Simulation summary

Calculations on LiZnSeCl (R3m) with hybrid DFT (HSE06) (remark: doubtful: it includes the strain energy of another functional's geometry) yield a formation energy of -1.3 eV/atom. Calculations on RhPtZnCd (Pmmm) with hybrid DFT (HSE06) (remark: without LO-TO splitting) yield a highest zone-center phonon of 235 cm-1. With DFT (r2SCAN), we obtain for Cs₂LiInF₆ (P3̄m1) (+0.75% shear strain between [11-20] and [0001]) a lowest optical phonon at the zone centre (negative if imaginary) of 44.21 cm⁻¹. Calculations on Zr₃InC (Pm3̄m) with r2SCAN+rVV10 yield a volume of 19 Å³/atom.